FeCo8 (I4/mmm)
functional: EAM (force field)
remark: without LO-TO splitting
top optical phonon: 269 cm⁻¹

ZrRh5 (No. 65)
functional: MACE-MPA-0 (machine-learned potential)
bulk modulus: 224 GPa

In3S4 (No. 227), uniaxially strained by +0.5% along [001]
functional: r2SCAN-L
density of states within about 0.4 eV of the Fermi level: 0.346 states/eV per atom

Ti2Cu4Ni2B (I4/mmm)
functional: DFT-PBEsol
remark: without LO-TO splitting
top optical phonon: 617 cm⁻¹